DFT results

compound; symmetry; system; theory; remark; result; expt.
low cristobalite (silica); -; (001) facet, 5.3 Å film; PBEsol; -; electron affinity 4.45 eV; SiO2 (amorphous): electron affinity 0.9 eV (300 K, approximate)
hcp nickel; P63/mmc, no. 194; (11-20) facet, 6.2 Å film; PBE; -; work function 4.53 eV; Ni (phase not stated): work function 5.15 eV (thermionic)
VWSi4; Cmmm, no. 65; -; r²SCAN; -; "lattice constant a 4.490 Å; lattice constant b 7.778 Å; lattice constant c 4.484 Å; density 7.362 g/cm³; mean distance to the nearest neighbour 2.567 Å; shortest distance between two atoms 2.538 Å"; -
high-temperature clinoenstatite (magnesium metasilicate); -; (001) facet, 7.4 Å film; PET-OMat-S (machine-learned potential); -; surface energy 1.39 J/m²; -
LuScTa2O8; P2, no. 3; W-on-Ta substitution (W_Ta) (site 1 of 2), 1 in 4; HSE06; -; "calculated widest gap near the Fermi level 3.240 eV; calculated gap between filled and empty levels 1.615 eV; net spin moment of the cell 1 μB; largest spin moment on one atom 0.756 μB"; -
TiNiGe2; Pmn21, no. 31; (100) facet, 5.8 Å film; PBEsol; -; work function 4.52 eV; -
Hf3ZrS4Se4; P3m1, no. 156; 2D slab, 1 layer; r2SCAN+rVV10; -; calculated band gap 1.00 eV; -
Sr8H8Br7Cl; C2/m, no. 12; middle pair; PBE; -; interaction energy of the pair (negative for attraction) -0.005 eV; -
MnFe6; C2/m, no. 12; (100) facet, 4.4 Å film; PBEsol; -; work function 3.92 eV; -
CdZn3O4; P3m1, no. 156; neutral Cd vacancy (V_Cd), 32-atom cell, from the pure elements; SevenNet-l3i5+D3(BJ) (machine-learned potential); -; formation energy 4.25 eV; -
Al2Ru; Fm-3m, no. 225; (110) facet, 10.2 Å film; PBEsol; doubtful: it includes the strain energy of another functional's geometry; surface energy 1.64 J/m²; -
Ge2SiN4; I-42d, no. 122; Ga-on-Ge substitution (Ga_Ge), 1 in 8; PBEsol; -; substitution energy 0.68 eV; -
AlNbAs2Br2; Pm, no. 6; 2D slab, 1 layer; PBE+D3(BJ); -; cleavage energy 0.36 J/m²; -
Al (aluminum); -; (001) facet, 14.1 Å film; r2SCAN+D3(BJ); -; work function 4.28 eV; work function 4.41 eV (fcc, (001) face)
RhTe2; Pa-3; P substituting for Te, 1 in 16; PBEsol; -; density of states within about 0.4 eV of the Fermi level 0.586 states/eV per atom; -
Sn2GeSeTe2; P3m1, no. 156; neutral Sn vacancy (V_Sn) (next to 6 Te), 24-atom cell, from the pure elements; PBE; doubtful: it includes the strain energy of another functional's geometry; formation energy 0.40 eV; -
Ga3PAsSb; Imm2, no. 44; (100) facet, 6.0 Å film; PBE; -; surface energy 0.57 J/m²; -
zircon-type scandium phosphate; I41/amd, no. 141; (110) facet, 9.4 Å film; r²SCAN; -; electron affinity 3.61 eV; -
CrTaC2; R-3m, no. 166; -; PW91; -; "density of states within about 0.2 eV of the Fermi level 0.428 states/eV per atom; mean Fermi velocity 4.331 10⁵ m/s; spin polarisation near the Fermi level 28.19 %; largest spin moment on one atom 1.941 μB"; -
NiAs-type PtBi; P63/mmc; (11-20) surface, 8.7 Å film; PBE; doubtful: it includes the strain energy of another functional's geometry; surface energy 0.72 J/m²; -
PtNiSi2; Pmc21, no. 26; (010) facet, 17.6 Å film; r2SCAN+SOC; -; work function 4.74 eV; -
brookite titanium dioxide; -; (010) facet, 4.6 Å film; PBE; -; electron affinity 4.72 eV; TiO2 (rutile, P42/mnm): electron affinity 4 eV (single crystal, vacuum-reduced n-type, derived using Au work function 4.9 eV, Au Schottky barrier height)
TiSi (titanium monosilicide); Cmmm, no. 65; -; LDA; doubtful: it includes the strain energy of another functional's geometry; formation energy -0.61 eV per atom; TiSi (Pnma): formation enthalpy -39.2 kcal/mol, or -0.85 eV/atom (298 K)
La4MgOS6; P63mc, no. 186; neutral Mg-on-La antisite (Mg_La) (10-fold site), 24-atom cell, from the pure elements; MACE-MPA-0 (machine-learned potential); -; formation energy 3.20 eV; -